First-principles data

Formula, Symmetry, System, Theory, Remark, Result
Zr4Al2CN, P-3m1, "neutral point defect Va(N), 32-atom supercell, referenced to the pure elements", DFT-LDA, doubtful: it includes the strain energy of another functional's geometry, formation energy E_f 5.5 eV
wurtzite AlAs, P63mc, "(10-10) surface plane, 17.4 Å thick film", DFT (PBEsol), -, mean NN distance 2.438 Å; vertical distance between the film's topmost and bottommost nuclei 15.56 Å; min. internuclear distance 2.362 Å
wolframite-type ScTaO4, -, "(001) surface plane, 7.7 Å thick film", DFT (PBEsol), -, ionization energy 6.5 eV
MoN, -, "(11-20) film, about 9 Å thick, with Ti for the outermost Mo", DFT (PBE), -, WF 3.7 eV
C, -, "point defect N(C) in a sheet, 3.12% N-doped", HSEsol, doubtful, total spin magnetic moment of the cell 0.500 μB; maximum spin magnetic moment on a single atom 0.046 μB
PtPdSi2, Pmc21, "point defect Zn(Pt), 25% Zn-doped", SCAN, -, mean density of states in a window of roughly ±0.4 eV centred on E_F 0.275 states/eV per atom
SnGe5N8, R-3m, -, HSE06 hybrid DFT, -, theoretical widest gap in the density of states around E_F 2.310 eV; theoretical highest occupied to lowest unoccupied eigenvalue gap 2.310 eV
HfTaSe3Te, Pm, "neutral point defect Va(Se) (site 3 of 6), 24-atom supercell", r2SCAN+D3(BJ), -, "avg. 1NN radial relaxation around the defect (+ outward, − inward) 0.359 Å; largest host-atom relaxation distance 0.482 Å"
Ru2Al3, I4/mmm, "point defect In(Al) (next to 9 Al and 5 Ru), substituted fraction x = 1/27", optB88-vdW, doubtful: it includes the strain energy of another functional's geometry, substitution energy E_sub 2.1 eV
K2TaNbO6, P4/mmm, "neutral point defect Va(O) (next to 2 Ta), 30-atom supercell", DFT (PBE), "doubtful: the moment doesn't fit the electron count, so bands are partly filled on this k-mesh", total spin magnetic moment of the cell 0.699 μB; maximum spin magnetic moment on a single atom 0.180 μB
Nb3SnSe6S2, -, two-dimensional (2D) nanosheet, DFT (PBEsol), -, mean NN distance 2.560 Å; thickness t measured between outermost atomic centres 3.187 Å; cell parameter a 7.220 Å; mean S–neighbor distance (3 nearest neighbors) 2.502 Å; mean Se–neighbor distance (3 nearest neighbors) 2.625 Å
MgAu2PbSn2, R3m, -, DFT (PBEsol), -, cell parameter a 4.599 Å; lattice parameter c 23.84 Å; mass density 9.841 g cm⁻³; mean NN distance 2.798 Å; min. internuclear distance 2.735 Å
SiSn, F-43m, "neutral point defect Si(Sn), 32-atom simulation cell, Sn-rich chemical potentials", r2SCAN meta-GGA, -, formation energy E_f -0.3 eV
zinc blende NbN, F-43m, "(110) surface plane, 10.1 Å thick film", r2SCAN meta-GGA, -, mean density of states in a window of roughly ±0.2 eV centred on E_F 0.536 states/eV per atom
Al5P2As3, R3m, "(11-20) surface plane, 8.0 Å thick film", HSE06 hybrid DFT, -, ionization energy 6.0 eV
LaMn2Si2, I4/mmm, "(101) surface, 3.7 Å film", r2SCAN meta-GGA, -, mean density of states in a window of roughly ±0.2 eV centred on E_F 0.799 states/eV per atom; degree of spin polarisation around E_F -40.44 %; maximum spin magnetic moment on a single atom 3.577 μB
BaZrFe4P4, C2/m, "(010) surface plane, 3.8 Å thick film", DFT (PBEsol), doubtful, mean density of states in a window of roughly ±0.2 eV centred on E_F 1.552 states/eV per atom
Y3C2I, P-3m1, -, DFT (PBE), -, E_form -0.7 eV/atom
MgCdTe2, P-4m2, "I substituting for Te, 1 in 16", SevenNet-0 (machine-learned potential), -, substitution energy E_sub -0.2 eV
SnCuO2, P4mm, "two-dimensional (2D) nanosheet, 1L", PBE+D3(BJ), -, cleavage energy E_cl 0.4 J/m2
ferroelectric LiTaO3, R3c, "neutral Ta vacancy, 40-atom cell, from the pure elements", DFT (PBEsol), -, formation energy E_f 18.5 eV
Fe2PtNi, Pmmm, "(110) surface, 4.2 Å film", WC, -, net magnetic moment μ 1.8 μB per atom
LaCuSb2, P4/nmm, "(100) surface plane, 8.8 Å thick film", r2SCAN meta-GGA, doubtful, mean density of states in a window of roughly ±0.2 eV centred on E_F 0.314 states/eV per atom
WMo3S4Te4, P3m1, "point defect Cl(S) (site 3 of 4), substituted fraction x = 1/16", r2SCAN+rVV10, doubtful, total spin magnetic moment of the cell 0.233 μB; maximum spin magnetic moment on a single atom 0.085 μB